First-principles data

| crystal | symmetry | theory | result |
|---|---|---|---|
| LaAu4Ga4 | P42/nmc | r2SCAN | Fermi-level DOS projected onto La 5d orbitals (per eV per La atom) 0.86; Fermi-level DOS projected onto La 4f orbitals (per eV per La atom) 0.14; Fermi-level DOS projected onto Au 5d orbitals (per eV per Au atom) 0.10; Fermi-level DOS projected onto Ga 4s orbitals (per eV per Ga atom) 0.067; Fermi-level DOS projected onto Ga 4p orbitals (per eV per Ga atom) 0.40 |
| BaMg4Au4 | No. 137 | r2SCAN | minimum magnesium–gold bond distance d_min 2.72 angstrom; minimum barium–gold bond distance d_min 3.49 angstrom |
| Ca6P2N | No. 14 | HSE06 | computed lowest direct bandgap 0.25 eV |
| Y3Pt4Ga2 | C2/m | r2SCAN | bulk modulus B0 120 GPa |